Computed values

Crystal; Symmetry; Case; Theory; Result
K2MgCl2I2; I4/mmm; at 1 GPa; PBEsol; median optical transition energy E_med 7.855 eV
calcium scandate; Pnma; -; HSE06; computed smallest direct gap 5.216 eV
Ta2W2S7Te; P3m1; -; r²SCAN+D3(BJ); ΔE_f -0.98 eV per atom
AlB4N5; I-4; -; PET-MAD-S 1.6 (machine-learned potential); "polycrystalline shear modulus in the Voigt-Reuss-Hill approximation 273.1 GPa; isotropic Young's modulus in the Voigt–Reuss–Hill (VRH) scheme 654.3 GPa; single-crystal elastic constant C11 681.4 GPa; single-crystal elastic constant C12 174.1 GPa; single-crystal elastic constant C13 222.0 GPa; single-crystal elastic constant C33 648.8 GPa"
In5GaTe8; I-4; at 1.5 GPa; LDA; electronic density of states near the Fermi level (within about 0.4 eV) 0.280 states/eV per atom
Ni7Mg; Fm-3m; +0.5% biaxial strain in the (001) plane; EAM (force field); "strain energy 0.196 meV/atom; average in-plane stress (tensile positive) 0.484 GPa"
Ir3Pt5; P4/mmm; -; r²SCAN-L; volume per atom 15.3 Å³ per atom
Nb6WSi; Pm-3; on the lattice of V6WSi; PBEsol; "electronic density of states near the Fermi level (within about 0.2 eV) 0.538 states/eV per atom; polycrystalline shear modulus in the Voigt-Reuss-Hill approximation 151.1 GPa; isotropic Young's modulus in the Voigt–Reuss–Hill (VRH) scheme 409.5 GPa; single-crystal elastic constant C11 771.2 GPa; single-crystal elastic constant C12 322.6 GPa; single-crystal elastic constant C44 115.4 GPa"
C8H6N2O2Te4; P-1; +1% biaxial strain in the (010) plane; r²SCAN+D3(BJ); volume per atom 14.8 Å³ per atom
Co2Pb3; P-3m1; -; PET-OMat-S (machine-learned potential); ΔE_f 0.42 eV per atom
SrSbO3; C2/m; -; mBJ; median optical transition energy E_med 6.789 eV
Pb2W2S3Se5; P3m1; -; r²SCAN+rVV10; "ρ_calc 7.648 g/cm^3; nearest-neighbor distance averaged over all atoms 2.612 angstrom; length of lattice vector a 3.611 angstrom; lattice parameter c 24.48 angstrom; ⟨d_NN⟩ (Pb site, 6-fold coordination) 2.721 angstrom"
Sr2CdGeN; P21/m; -; rev-vdW-DF2; electronic density of states near the Fermi level (within about 0.2 eV) 0.450 states/eV per atom
Ti2FeIr2CuGa2; P-4m2; -; BEEF-vdW; net magnetic moment μ 0.16 μB/atom
MnAlB; Cmmm; -; PBEsol+DMFT; "largest lasting magnetic moment of any d shell in the paramagnetic regime 0.315 Bohr magnetons; instantaneous d-shell moment (maximum over sites) 1.841 Bohr magnetons; quasiparticle mass renormalisation 1.419"
tin disulfide; -; 2D sheet, +3% biaxial strain in its plane; PBEsol; "strain energy 18.07 meV/atom; mean in-plane 2D stress (positive = tensile) 2.374 N/m"